rhombohedral Ba4N2FBr [R-3m, no. 166]
functional: RS-DDH
computed maximum bandgap in the neighbourhood of the Fermi energy: 2.355 eV
computed electronic gap between occupied and empty levels: 2.355 eV

trigonal KAgZrF6 [P312, no. 149]
functional: WC
remark: doubtful: it includes the strain energy of another functional's geometry
heat of formation: -2.95 eV per atom

rock-salt yttrium nitride, ruthenium atom occupying an yttrium lattice site (Ru(Y)), 6.25% Ru doping
functional: r2SCAN
total spin moment per cell: 1 μB
highest spin moment of any atom: 0.620 μB

beta-tungsten diphosphide
functional: BLYP
D(E) averaged from about 0.4 eV below to about 0.4 eV above E_F: 0.186 states/eV per atom

cubic Ti6Ni7Al16 [Fm-3m, no. 225]
functional: BEEF-vdW
D(E) averaged from about 0.4 eV below to about 0.4 eV above E_F: 0.442 states/eV per atom

(100) monoclinic TlCuBiCl6 surface [C2, no. 5], 10.4 Å thick film
functional: PBEsol
VBM depth below vacuum: 6.43 eV

rhombohedral NbMo7 [R-3m, no. 166], tantalum atom occupying a niobium lattice site (Ta(Nb)), 1 out of 4
functional: r2SCAN
substitution energy: -0.13 eV

triclinic Na8Mo2N4S3O [P1, no. 1]
functional: r2SCAN
heat of formation: -0.98 eV per atom